Simulation summary

[r2SCAN+rVV10] La3Pd4Ga7 (C2/m), (001) surface: work function = 3.85 eV
[r2SCAN meta-GGA] Fe₂Pt₅(201) (C2/c): work function = 5.24 eV
[r2SCAN meta-GGA] ScZr₅N₄(112̄) (C2/m): work function = 3.15 eV
[r2SCAN meta-GGA] Pd₄Pt₄Cd(411) (I4/mmm): work function = 5.11 eV
[r2SCAN meta-GGA] Ta₂Co₃Si(213̄0) (P6₃/mmc): work function = 4.30 eV
[r2SCAN meta-GGA] Zr₂Nb₂Rh(110) (I4/mmm): work function = 4.13 eV
[r2SCAN meta-GGA] TiTa₆W₅(100) (Immm): work function = 4.80 eV
[r2SCAN meta-GGA] Fe7Ga3 (C2/m), (20-1) surface: work function = 4.50 eV
[r2SCAN meta-GGA] FeRu(112) (Pm3̄m): work function = 4.35 eV
[r2SCAN meta-GGA] La₂O(011̄2) (R3̄m): work function = 3.06 eV
[r2SCAN meta-GGA] Sc₃TiN₄(201) (Cmmm): work function = 2.49 eV
[r2SCAN+rVV10] Sr3Pd2Ga9 (Immm), (031) surface: work function = 3.30 eV
[r2SCAN meta-GGA] Ti₃SbN(130) (Cmcm): work function = 3.90 eV
[r2SCAN meta-GGA] SrAu₅(303̄1) (P6/mmm): work function = 3.99 eV
[r2SCAN meta-GGA] VMo₄Si₃(411) (I4/mcm): work function = 4.35 eV
[r2SCAN meta-GGA] Gd₂PdAl₃(101̄0) (P6₃/mmc): work function = 3.10 eV